Simulation summary

Task: estimate the r2SCAN+U result for MnFe2O6 (P312, No. 149).
Answer: volumetric mass density 5.09 g cm⁻³

Task: estimate the r²SCAN result for BaSnF4 (P21/c, No. 14).
Answer: magnetic moment 0.00 μB per atom

Q: What does HSE give for CaNH (Pnma, No. 62)?
A: The calculated E_gap is 3.41 eV.

Task: estimate the r2SCAN+rVV10 result for BaTb2NiO5 (Immm, No. 71) (remark: 4f moments left out).
Answer: maximum atomic magnetic moment μ_max 1.53 μ_B, saturation magnetisation μ_0M_s 0.00 T and energy change from FM to the most stable non-FM ordering -90 meV per magnetic atom

Q: What does r²SCAN give for high-temperature clinoenstatite (MgSiO3)?
A: The volumetric mass density is 3.10 g cm⁻³, the energy relative to competing phases is 7 meV per atom and the cohesive energy Ec is 6.04 eV per atom.
When MgSiO3 (enstatite, orthorhombic, Pbca) is measured, the density is 3.21 g/cm³.

Task: estimate the r²SCAN result for KCaAs (P63/mmc, No. 194).
Answer: volumetric mass density 3.16 g cm⁻³, energy relative to competing phases 101 meV per atom and cohesive energy Ec 2.87 eV per atom

Q: What does PET-MAD corrected by r2SCAN give for calcite LuBO3 (temperature: 1200)?
A: The mean CLTE, 300 K to 1200 K (MD, DFT-corrected potential) is 5.8 ×10⁻⁶ K⁻¹, the difference between the largest and smallest axial thermal expansion coefficients over 300–1200 K from molecular dynamics with a DFT-corrected potential is 13.5 ×10⁻⁶ K⁻¹ and the magnitude of the mean linear thermal expansion coefficient from 300 to 1200 K is 5.8 ×10⁻⁶ K⁻¹.

Q: What does r²SCAN give for EuIr3P (I4/mmm)?
A: The shear modulus is 85 GPa and the E is 223 GPa.

Task: estimate the r²SCAN result for Mn3NbO8 (Cmmm, No. 65).
Answer: maximum atomic magnetic moment μ_max 2.91 μ_B, saturation magnetisation μ_0M_s 0.00 T, absolute spin polarisation at the Fermi level 0.0 % and energy change from FM to the most stable non-FM ordering -24 meV per magnetic atom

Q: What does r2SCAN+U give for K2NaCoF6 (Immm, No. 71)?
A: The volume per atom is 14.0 Å^3/atom.

Task: estimate the r²SCAN result for La8CoO (P-3m1).
Answer: volume per atom 32.4 Å^3/atom

Task: estimate the DD-r2SCANH with spin-orbit coupling result for Mg3Cd2S5 (C2, No. 5).
Answer: calculated E_gap 4.30 eV

Task: estimate the r2SCAN+U result for ZnFe(CO3)2 (R-3, No. 148).
Answer: volume per atom 9.6 Å^3/atom

Task: estimate the r2SCAN+U result for mawbyite (PbFe2(AsO4)2(OH)2).
Answer: E_form -1.49 eV per atom

Task: estimate the r2SCAN+D4 result for Li2Se (P63mc).
Answer: magnetic moment 0.00 μB per atom

Q: What does GGA-PBE give for Rb2PtBr2Cl4 (I4/mmm)?
A: The volume per atom is 31.5 Å^3/atom.

Q: What does r2SCAN+U give for CuTiCl6 (P21, No. 4)?
A: The volumetric mass density is 2.22 g cm⁻³ and the energy relative to competing phases is 56 meV per atom.

Task: estimate the r²SCAN result for NaUN2 (R-3m, No. 166).
Answer: calculated lowest direct bandgap 0.82 eV

Q: What does r2SCAN+U (U by linear response) give for perovskite RbMnF3 (Pm-3m, No. 221) (element: Mn)?
A: The Eg (r2SCAN with its own linear-response U, no V) is 5.58 eV.

Q: What does spin-polarised G₀W₀@HSE06 (with PBE+U's spin-orbit coupling added) give for CrAsO4 (I41md, No. 109) (start: HSE06)?
A: The HSE06+G0W0 band gap with spin-orbit coupling is 2.59 eV, the exchange splitting of the conduction band minimum from G0W0 on top of HSE06 including spin-orbit coupling is 0.00 eV and the energy of the lowest unoccupied d state above the CBM (G0W0 on HSE06, with SOC) is 2.05 eV.

Q: What does r²SCAN give for RbYO2 (R-3m, No. 166)?
A: The volumetric mass density is 5.02 g cm⁻³, the energy relative to competing phases is -115 meV per atom and the cohesive energy Ec is 5.59 eV per atom.

Q: What does r2SCAN+rVV10 give for KCuSiAs2 (I-4m2)?
A: The volumetric mass density is 4.40 g cm⁻³, the energy relative to competing phases is 86 meV per atom, the cohesive energy Ec is 3.45 eV per atom and the D(EF) is 0.20 per eV per atom.

Q: What does r²SCAN give for Nb2InC (P-3m1, No. 164)?
A: The volumetric mass density is 8.03 g cm⁻³, the cohesive energy Ec is 6.13 eV per atom and the D(EF) is 0.773 per eV per atom.
Measurements on Nb2InC (P63/mmc) find a density of 8.3 g/cm³ (theoretical density from lattice parameters).

Task: estimate the r²SCAN result for K4Mn3FeTe8 (C2, No. 5).
Answer: magnetic moment 0.44 μB per atom